r2SCAN predicts that a cadmium-for-silver substitution (Cd_Ag) in tetragonal RaAgSF (space group P4/nmm) (sublattice concentration 1/8) has a substitution energy of 0.69 eV. HISS predicts that triclinic ordered MoSe1.5S0.5 (space group P-1) (remark: doubtful) has a computed energy gap of 0.25 eV. PBEsol predicts that monoclinic Sc2MnNiO6 (space group P2_1/c) (remark: not the ground state) has a net spin moment of 0.50 Bohr magnetons per atom. LDA gives In2Se (space group P63/mmc) (remark: doubtful: it includes the strain energy of another functional's geometry) an E_form of -0.25 eV/atom. PBEsol predicts that tetragonal ordered Cd0.2Zn0.8O (space group I-4) has an atomic volume of 12.6 Å³/atom. r2SCAN+SOC gives the neutral niobium vacancy (V_Nb) in rhombohedral ordered Ta1.5Nb1.5Pt (space group R32) (32-atom host supercell, chemical potentials taken from the elemental phases) (remark: doubtful: it includes the strain energy of another functional's geometry) a defect formation enthalpy ΔHf of 2.45 eV. BEEF-vdW gives a platinum-for-cobalt substitution (Pt_Co) in tetragonal MgLaCoAl2 (space group P4/mmm) (sublattice concentration 1/8) a density of states within about 0.4 eV of the Fermi energy of 0.471 states/eV per atom. rVV10 predicts that a 2D slab of monoclinic AsP3 (space group Pm) (2L) (remark: doubtful) has a CBM depth below vacuum of 4.26 eV.